First-principles data

RPBE//r²SCAN+rVV10 run on α-cristobalite SiO2(101) with 4.9 single silanols per nm², reaction O-BH2* + NH3 → O-BH(NH2)* + H2 (co-reactant's ligand exchange; following O-H* + BH3 → O-BH2* + H2; the grafted B is bonded to one O of the surface), 1.63 nm² cell (remark: not checked against measurements) finished: reactant adsorption energy (negative if bound) = -0.89 eV, reaction energy with reactants and products at infinite separation = -1.08 eV, E(adsorbed products before desorption) − E(separated reactants) = -1.08 eV, ΔE_des (gaseous product) = 0.00 eV